Calculated properties

BiIrTe (space group Pca2₁) by optB88-vdW → electron effective mass m* 2.78 mₑ
SnCoCdSe₄ (space group I4̄) by r2SCAN meta-GGA (remark: not the ground state) → electron effective mass m* 0.15 mₑ
Hf₂GeS₄Se₂ (space group Cm) by DFT-LDA (remark: doubtful: the gap is so narrow that the bands may be inverted) → electron effective mass m* 0.74 mₑ
GaAuZr (space group F4̄3m) by r2SCAN meta-GGA → electron effective mass m* 0.45 mₑ
SrBa₂S₃ (space group Immm) by GLLB-SC (remark: doubtful) → electron effective mass m* 0.47 mₑ
GaPdTiLi (space group F4̄3m) by DFT (PBEsol) → electron effective mass m* 2.42 mₑ
KRb2TlCl6 (space group R-3) by WC → electron effective mass m* 0.86 mₑ
BiScS3 (space group P21/m) by DFT (PBEsol) (remark: doubtful) → electron effective mass m* 1.21 mₑ
ZnCdMg₄O₆ (space group P2/m) by r2SCAN meta-GGA → electron effective mass m* 0.33 mₑ
BaRbP (space group P6₃/mmc) by GAM (remark: doubtful) → electron effective mass m* 0.21 mₑ
Rb₅BrI₄ (space group I4/mmm) by r2SCAN meta-GGA → electron effective mass m* 0.37 mₑ
Cd3Zn4Te7 (space group R3m) by HSE06 hybrid DFT → electron effective mass m* 0.11 mₑ
barium hafnium sulfide (space group R3̄c) by r2SCAN meta-GGA → electron effective mass m* 0.33 mₑ
InCsO₂ (space group R3m) by TM → electron effective mass m* 0.30 mₑ
distrontium germanide (space group Fm3̄m) by DFT-LDA (remark: doubtful: the gap is so narrow that the bands may be inverted) → electron effective mass m* 0.54 mₑ
HgMgC₄N₄S₄ (space group I4̄) by OFR2 (remark: doubtful: it relaxed to a cell whose proportions differ from the given one's by over 8%) → electron effective mass m* 1.72 mₑ
Mg₈SeTe₇ (space group P3m1) by r2SCAN+rVV10 → electron effective mass m* 0.29 mₑ
AlInHg₂Br₄ (space group Cm) by DFT (PBEsol) (remark: doubtful) → electron effective mass m* 0.49 mₑ
In₆Te₅S (space group Cm) by HSE06+D3(BJ) → electron effective mass m* 0.11 mₑ
In₂YRbI₆ (space group R3) by r2SCAN meta-GGA (remark: doubtful) → electron effective mass m* 1.81 mₑ
Hf₃Te₂SeH₃I₃ (space group Cm) by DFT-LDA (remark: doubtful) → electron effective mass m* 0.59 mₑ
SnGeSi8 (space group Cm) by N12 → electron effective mass m* 0.26 mₑ
ZnCdI₃Br (space group P1) by rev-vdW-DF2 → electron effective mass m* 0.33 mₑ
ZnPb₂SeS₂ (space group C2/c) by r2SCAN meta-GGA (remark: doubtful) → electron effective mass m* 0.31 mₑ